r²SCAN run on Zr5Co2Au2 [Cmce] finished: DOS at EF = 0.87 per eV per atom
r²SCAN run on Cr1 Fe5 Ni6 [C2/m] finished: DOS at EF = 0.57 per eV per atom
r²SCAN run on Ru1 Zn1 Zr6 [I4/mmm] finished: DOS at EF = 0.71 per eV per atom
r2SCAN+U run on K3Cu2CrCl9 [C2/m] finished: DOS at EF = 0.055 per eV per atom
r²SCAN run on Pd5 Pt1 Y2 [Pbam] finished: DOS at EF = 0.47 per eV per atom
r²SCAN run on B1 Ni5 Sn1 [P4/mmm] finished: DOS at EF = 0.66 per eV per atom
r2SCAN+rVV10 run on CaF [P4/nmm] finished: DOS at EF = 0.27 per eV per atom
r²SCAN run on ZrNb2Co [P21/m] finished: DOS at EF = 1.00 per eV per atom
r²SCAN run on Ag1 Al2 Pt1 Ti2 [P-6m2] finished: DOS at EF = 0.44 per eV per atom
r²SCAN run on Au6 Cu1 Pd12 [R-3] finished: DOS at EF = 0.79 per eV per atom
r²SCAN run on In4 Ni1 Pd1 Sr2 [Amm2] finished: DOS at EF = 0.40 per eV per atom
r²SCAN run on Ta2 W1 [I4/mmm] finished: DOS at EF = 0.89 per eV per atom
r²SCAN run on Co2 Ge7 La3 [Cmmm] finished: DOS at EF = 0.56 per eV per atom
r2SCAN+rVV10 run on Ru1 Sb2 Y5 [Pnma] finished: DOS at EF = 0.73 per eV per atom
r2SCAN+rVV10 run on Se1 Te3 [Cmmm] finished: DOS at EF = 0.57 per eV per atom
r²SCAN run on Sn1 Ti2 Zn2 [Cmmm] finished: DOS at EF = 0.40 per eV per atom
r2SCAN+rVV10 run on Nb3 Te5 [P1] finished: DOS at EF = 0.31 per eV per atom
r²SCAN run on In1 Ir1 Mg1 Rh1 [F-43m] finished: DOS at EF = 0.29 per eV per atom
r²SCAN run on Ti2VCo3 [P4/mmm] finished: DOS at EF = 0.44 per eV per atom
r²SCAN run on Ru1 Sn1 Zr1 [P4/nmm] finished: DOS at EF = 0.28 per eV per atom
r²SCAN run on Al1 Ir1 Mn1 Ru1 [F-43m] finished: DOS at EF = 0.49 per eV per atom
r²SCAN run on Cu1 Sn1 U1 [P63/mmc] finished: DOS at EF = 0.35 per eV per atom
r²SCAN run on Ir2 Sc1 Y2 [P4/mbm] finished: DOS at EF = 0.56 per eV per atom
r²SCAN run on As4 Ba2 Pd3 Sc1 [P-4m2] finished: DOS at EF = 0.33 per eV per atom
r²SCAN run on B2 Ca2 Mg1 Rh5 [P4/mbm] finished: DOS at EF = 0.33 per eV per atom
r²SCAN run on Cu1 Hf1 Ir1 Mg1 [F-43m] finished: DOS at EF = 0.59 per eV per atom
r²SCAN run on Sc2V4Cu3C3 [C2/c] finished: DOS at EF = 0.76 per eV per atom
r²SCAN run on Al1 Au3 Y4 [Pmm2] finished: DOS at EF = 0.73 per eV per atom
r²SCAN run on C1 In1 Ti2 Zr1 [P4/mmm] finished: DOS at EF = 0.45 per eV per atom
r²SCAN run on As1 Ca1 Pt1 [I41md] finished: DOS at EF = 0.35 per eV per atom
r²SCAN run on La2PtIn [Cmcm] finished: DOS at EF = 0.80 per eV per atom
r²SCAN run on Cr1 Na3 Sc3 Se8 [R-3m] finished: DOS at EF = 0.24 per eV per atom